According to PBE0-D3(BJ), the gas-phase reaction Zr(NHEt)(NMe2)3 → Zr(NMe2)3 + NHEt (remark: not checked against measurements) has a bond-breaking enthalpy at 298 K of 373.4 kJ/mol and a molar reaction entropy Δ_rS_m at 298 K and 1 bar of 170 J/(mol K).
According to ωB97M-V//PBE0-D3(BJ), the gas-phase reaction Mg(OMe)2 → Mg(OMe) + OMe (remark: not checked against measurements) has a bond-breaking enthalpy at 298 K of 390.9 kJ/mol, a free energy change ΔG for the reaction at 298 K, 1 bar of 346 kJ/mol, a free energy change ΔG for the reaction at 500 K, 1 bar of 313 kJ/mol and a free energy change ΔG for the reaction at 700 K, 1 bar of 280 kJ/mol.